Compound; Symmetry; Theory; Remark; Result
HfRhAu2; P4/nmm, #129; r²SCAN; -; "bare conduction-electron plasma energy Ep 5.00 eV; position of the lowest plasmon resonance 11.97 eV; total solar absorptance of an opaque surface 45 %; daylight transmittance of a 10 nm film 24 %; width of the photon-energy range with hyperbolic dispersion 0.00 eV; mean imaginary part of the interband dielectric function from 800 to 2500 nm 25"
CaMgAg4Zn2; R-3m, #166; r²SCAN; -; "ε2^inter(0.5 eV) 75; ε2^inter(0.75 eV) 35; ε2^inter(1 eV) 32; ε2^inter(1.25 eV) 21; ε2^inter(1.5 eV) 17; ε2^inter(2 eV) 5.1"
AgAuO2; C2/m, #12; r2SCAN+rVV10 shifted to the HSE06 gap; -; "computed E_onset − Eg 0.39 eV; threshold energy for direct absorption of 10 per micrometer 1.63 eV; α_direct at λ = 589 nm 14 per μm; photovoltaic efficiency limit of a 0.5 μm film from direct optical transitions 21.6 %"
PtCu2Zn; Pmmn, #59; r²SCAN; -; "intraband plasma frequency 6.36 eV; rms band velocity at the Fermi level 8.01 ×10⁵ m/s; resistivity–mean free path product (ρλ) 10.1 ×10⁻¹⁶ Ω m²; minimum plasma energy ħω_p 6.15 eV; highest plasma frequency ωp in any direction 6.57 eV; resistivity scaling figure of merit ρλ for the best axis 9.71 ×10⁻¹⁶ Ω m²"
Ba3InSb3; Pnma, #62; r2SCAN with spin–orbit coupling; -; "valence-band spin-splitting energy 0.00 meV; linear-in-k valence-band spin-splitting parameter 0.00 eV Å; conduction-band spin splitting 0.00 meV; CB spin-splitting coefficient α 0.00 eV Å"
La3CuN; Pnma, #62; r²SCAN; -; "intraband plasma frequency 2.34 eV; rms band velocity at the Fermi level 2.93 ×10⁵ m/s; resistivity–mean free path product (ρλ) 28.2 ×10⁻¹⁶ Ω m²; minimum plasma energy ħω_p 1.99 eV; highest plasma frequency ωp in any direction 2.73 eV; resistivity scaling figure of merit ρλ for the best axis 22.7 ×10⁻¹⁶ Ω m²"
Ag14AuZn; Amm2, #38; r²SCAN; -; "Ag 4d PDOS at EF (states/eV/Ag atom) 0.038; Au 5d PDOS at EF (states/eV/Au atom) 0.073; Zn 3d PDOS at EF (states/eV/Zn atom) 0.004"
Ba2InSbAs; P2_1/m, #11; r2SCAN+rVV10; -; "intraband plasma frequency 1.54 eV; rms band velocity at the Fermi level 2.51 ×10⁵ m/s; resistivity–mean free path product (ρλ) 57.3 ×10⁻¹⁶ Ω m²; minimum plasma energy ħω_p 1.09 eV; highest plasma frequency ωp in any direction 1.77 eV; resistivity scaling figure of merit ρλ for the best axis 43.1 ×10⁻¹⁶ Ω m²"
Mn2RuAl; F-43m, #216; r²SCAN; metallic, and in good metals electrons carry most of the heat; "ratio of bulk modulus to shear modulus 1.87; longitudinal speed of sound 5.95 km s⁻¹; transverse speed of sound 3.33 km s⁻¹; average acoustic velocity 3.70 km s⁻¹; Debye temperature 459 K; minimum phonon thermal conductivity 1.2 W/m-K"
CaZn3Al; I4mm, #107; r²SCAN; -; "closest Zn–Al contact distance 2.51 angstrom; shortest Zn–Zn distance 2.54 angstrom; closest Ca–Zn contact distance 3.21 angstrom"
CrRhPt14; P4/mmm; r²SCAN; -; formation enthalpy -0.10 eV per atom
La3Mg2Pt3In; Amm2, #38; r²SCAN; -; "closest Mg–Pt contact distance 2.73 angstrom; closest Pt–In contact distance 2.83 angstrom; closest La–Pt contact distance 3.11 angstrom"
K3TaPo4; I-43m, #217; HSE06; -; "computed minimum vertical gap between the valence and conduction bands 1.54 eV; computed Eg^SOC 1.02 eV; computed minimum direct band gap with spin-orbit coupling 1.02 eV"
C4H14N2O6P2Zn2; P2_1/c, #14; r2SCAN+rVV10; -; "pressure coefficient of the band gap dE_g/dP 55.4 meV/GPa; computed dE_g/d ln V -1.26 eV; computed change in the smallest direct energy gap per unit volumetric strain -1.39 eV; bulk modulus B 22.7 GPa"
Ca3Ir2Ge3; Cmcm, #63; r²SCAN; -; density of states at the Fermi level 0.52 per eV per atom
C4H8CuN4O8; C2/c, #15; r2SCAN+rVV10; -; mean Cu spin magnetic moment including the spin polarization it induces 1 μ_B